Simulation summary

## Mg2HfIn [P4/mmm]
DFT-PBEsol results
wavenumber of the lowest-lying optical phonon at the Brillouin zone centre (negative if imaginary): 115.0 cm-1
phonon-limited basal-plane resistivity at room temperature: 14.09 μΩ cm
c-axis resistivity due to electron-phonon scattering at room temperature: 15.47 μΩ cm
λe-ph: 0.187
electronic MFP λe (T = 300 K): 13.28 nm

## BaSr2CdTe4 [Cmmm]
DFT-r2SCAN results
wavenumber of the lowest-lying optical phonon at the Brillouin zone centre (negative if imaginary): 31.60 cm-1
average high-frequency dielectric constant: 6.663
mean long-wavelength refractive index: 2.581

## Ir4Ni [R-3m]
DFT-PBEsol results
wavenumber of the lowest-lying optical phonon at the Brillouin zone centre (negative if imaginary): 69.87 cm-1

## Rb2Ag2TiSe4 [C222], lattice parameters set to K2Ag2TiSe4 values
DFT-r2SCAN results
wavenumber of the lowest-lying optical phonon at the Brillouin zone centre (negative if imaginary): 31.43 cm-1
average high-frequency dielectric constant: 5.152
mean long-wavelength refractive index: 2.270